Calculated properties

compound & case & theory & remark & ¹⁷O quadrupolar coupling constant C_Q [MHz] \\
\hline
low-density amorphous InGaZnO$_4$ (5.53 g/cm³) & O atom (bonded to 2 Ga and 1 Zn; 2.88 Å from the defect) at an O vacancy holding one H (charge +1; as H on metal; the missing O was bonded to 1 Ga and 2 Zn; nearest metals Zn at 2.1 Å, Ga at 2.2 Å, Zn at 2.5 Å, Zn at 3.3 Å and Ga at 3.8 Å) & LAK on r2SCAN geometries & such values missed their lab check; a learned potential made the glass; includes a lasting rearrangement of the glass & 4.99 \\